Computed values

r2SCAN with HSE06 band edges predicts that Fe on Mg's site in Mg2HgCdS4 [I-42m] (remark: further charges may be stable) has an unpaired electron count at charge +1 of 5 and an unpaired electron count at charge 0 of 4.
r2SCAN+rVV10 with HSE06 band edges gives a Mg_In center in CuMgInTe3 [Cm] an unpaired electron count at charge 0 of 1 and an unpaired electron count at charge -1 of 0.00.
r2SCAN with HSE06 band edges gives a V_S center in Cu2Al2Se3S [C2] an unpaired electron count at charge +2 of 0.00, an unpaired electron count at charge 0 of 0.00, an unpaired electron count at charge -1 of 1 and an unpaired electron count at charge -2 of 0.00.
r2SCAN+rVV10 with HSE06 band edges predicts that an Al_Te center in chalcopyrite AgAlTe2 has an unpaired electron count at charge +1 of 0.00, an unpaired electron count at charge 0 of 1, an unpaired electron count at charge -1 of 0.00 and an unpaired electron count at charge -2 of 1.
r2SCAN with HSE06 band edges predicts that interstitial Zn in ZnTa2O6 [Pbcn] (remark: further charges may be stable) has an unpaired electron count at charge +2 of 0.00 and an unpaired electron count at charge +1 of 1.
r2SCAN with HSE06 band edges gives a Cu_i center in ilmenite-type CuVO3 [R-3] an unpaired electron count at charge +1 of 0.00 and an unpaired electron count at charge 0 of 1.
r2SCAN+rVV10 with HSE06 band edges gives interstitial H in Rb2Se2 [P-62m] (remark: further charges may be stable) an unpaired electron count at charge 0 of 1 and an unpaired electron count at charge -1 of 0.00.
r2SCAN with HSE06 band edges predicts that a Br_Se center in sulvanite-type Cu3VSe4 has an unpaired electron count at charge +1 of 0.00, an unpaired electron count at charge 0 of 1 and an unpaired electron count at charge -1 of 2.